Computed values

formula & space group & case & theory & calculated bandgap [eV] \\
\hline
B3N2P & I-4m2 & (100) surface, 5.5 Å film & HISS & 1.53 \\
AlHfNbO$_6$(100) surface & P4$_2$nm, #102 & 7.0 Å film & GW (G0W0 from r²SCAN) & 5.23 \\
RbC(010) surface & Pnma, #62 & 4.7 Å film & HISS+SOC & 3.58 \\
Ag3Co3Al2 & Pm & - & HSEsol & 0.00 \\
ordered Mg$_{0.4}$Zn$_{0.6}$S$_{0.8}$Se$_{0.2}$(100) surface & I$\bar{4}$m2, #119 & 3.9 Å film & hybrid DFT (HSE06) & 3.80 \\
Be$_2$Zn$_2$CdSSe$_4$ & Imm2, #44 & - & HSEsol & 2.85 \\
Mg$_3$Y$_4$Bi(11$\bar{2}$0) surface & R$\bar{3}$m, #166 & 5.3 Å film & HSE12s & 0.00 \\
Sc$_2$Mn$_3$Zn$_4$ & Fmmm, #69 & - & hybrid DFT (HSE06) & 0.00 \\